According to r2SCAN with HSE06 band edges, largely disordered ZnZr deposited on a-ZrO2 (remark: a learned potential made the glass; doubtful) has a Schottky barrier to the valence band of 4.251 eV.
At the r2SCAN with hybrid band edges level, the 4H-SiC–a-Sr0.8Mg0.2O interface (remark: a learned potential made the glass) shows a hole barrier height of 1.62 eV.
According to r2SCAN with HSE06 band edges, Mn3Hf deposited on a-HfO2 (remark: a learned potential made the glass; doubtful) has a Schottky barrier to the valence band of 4.235 eV.
According to r2SCAN+rVV10 with HSE06 band edges, P-31m Ta2N(11-2-1) on R-3m Bi2Se3(0001) (remark: this method failed a lab check: a barrier's change between two metals on one substrate) has a Schottky barrier to the valence band of 0.63 eV.
At the r2SCAN with HSE06 band edges level, Pd3Ir deposited on a-HfO2 (remark: a learned potential made the glass; doubtful) shows a Schottky barrier to the valence band of 3.061 eV.
At the r2SCAN with HSE06 band edges level, crystalline MoC deposited on a-HfSiO4 (remark: a learned potential made the glass; doubtful) shows a Schottky barrier to the valence band of 4.065 eV.
According to r2SCAN with hybrid band edges, amorphous Zr0.7Y0.3O1.85 on 4H-SiC (remark: a learned potential made the glass) has a hole barrier height of 2.253 eV.
According to r2SCAN with HSE06 band edges, FeSi deposited on a-HfO2 (remark: a learned potential made the glass; doubtful) has a Schottky barrier to the valence band of 3.703 eV.
At the r2SCAN with hybrid band edges level, amorphous Hf0.5Sr0.5O1.09N0.27 on 4H-SiC (remark: a learned potential made the glass) shows a hole barrier height of 1.229 eV.
According to r2SCAN with HSE06 band edges, crystalline Ti3AlN4 deposited on a-HfO2 (remark: a learned potential made the glass; doubtful) has a Schottky barrier to the valence band of 4.429 eV.
According to r2SCAN with HSE06 band edges, Fe3Cr deposited on a-HfO2 (remark: a learned potential made the glass; doubtful) has a Schottky barrier to the valence band of 3.696 eV.
At the r2SCAN with HSE06 band edges level, crystalline Nb3Mo deposited on a-HfO2, with 7 interfacial O atoms per nm² (remark: a learned potential made the glass; doubtful) shows a Schottky barrier to the valence band of 3.978 eV.
At the r2SCAN with hybrid band edges level, the GaN–a-Lu2Si2O7 interface (remark: a learned potential made the glass) shows a hole barrier height of 1.521 eV.
According to r2SCAN with HSE06 band edges, crystalline Mo3ZrC4 on amorphous Al2O3 with 7 O/nm² between them (remark: a learned potential made the glass; doubtful) has a Schottky barrier to the valence band of 3.787 eV.
According to r2SCAN with HSE06 band edges, Ga3Ta deposited on a-Al2O3 (remark: a learned potential made the glass; doubtful) has a Schottky barrier to the valence band of 4.428 eV.
According to r2SCAN with HSE06 band edges, W3Ru on amorphous ZrO2 (remark: a learned potential made the glass; doubtful) has a Schottky barrier to the valence band of 3.781 eV.